| Crystal | System | Method | Remark | Formation energy at the most stable site (charge +1) [eV] | Formation energy at the most stable site (charge -1, counting only the hydride at -1) [eV] |
|---|---|---|---|---|---|
| hydrogen interstitial (H_i) in amorphous Ga-Zn oxide with Ga:Zn = 2:1 | structure 5, 168 atoms per cell, EF = EC, μ = ½E(H2) | DD-PBE0 | a learned potential made the glass; not checked against measurements | 0.40 | -1.26 |
| H_i in a-InGaZnO4 (quench rate 3 K/ps) | structure 1, 168 atoms per cell, EF = EC, μ = ½E(H2) | r2SCAN | a learned potential made the glass; not checked against measurements | -1.20 | 0.99 |